- Sn3Ge2Si7 (space group P3m1), +2% biaxial strain in the (11-20) plane, other dimensions held: HSE calculated band gap 0.50 eV
- hexagonal NiMnSi, at a pressure of 6 GPa: HISS calculated band gap 0.00 eV
- Zn₃Ag₇ (space group C2/m, #12), (001) in-plane biaxial strain of -3%: r²SCAN calculated band gap 0.00 eV
- B₂Al₁₀AsP₇Sb₄ (space group Cm, #8): LDA calculated band gap 0.00 eV
- hexagonal GeSb₄Te₇: LDA calculated band gap 0.22 eV; vs experiment: GeSb4Te7 (amorphous): optical gap = 0.5 eV (film, optical transmission)
- Cu6Fe2SnS8 (space group P-4m2): HSE (remark: not the ground state) calculated band gap 0.00 eV
- PdLaP (space group P6₃/mmc, #194): r²SCAN calculated band gap 0.00 eV
- Ni₂FeTe₄ (space group C2/m, #12), +1% biaxial strain in (100), no Poisson relaxation: GGA-PBEsol calculated band gap 0.00 eV
- C6H5PO3 (space group P21/m), at 1 GPa: vdW-DF3-opt1 calculated band gap 2.51 eV
- AgW (space group Pm3̄m, #221), at a pressure of 6 GPa: PBEsol+SOC calculated band gap 0.00 eV
- NiF₃ (space group R3̄, #148): HSE calculated band gap 0.85 eV
- ZnGa2S4 (space group P-3m1), at 2 GPa: HSE06+D3 calculated band gap 1.73 eV